Formula  Space group  Functional  Remark  Result
tetragonal Br3Cs2O2Rb5  I4/mmm  r2SCAN+rVV10  -  theoretical least direct gap 1.08 eV
CuPtGaO4  Imma  r2SCAN  -  distance to the next valence band 0.00 eV
orthorhombic B2C3Tb2  Cmmm  r2SCAN  elastically unstable  elastic constant (C11) 294 GPa; elastic constant (C12) -4.8 GPa; elastic constant (C13) 104 GPa; elastic constant (C22) 650 GPa; elastic constant (C23) 27.5 GPa; elastic constant (C33) 277 GPa
rhombohedral Ca2KO6Pu  R3  r2SCAN  -  volume 15.7 Å³ per atom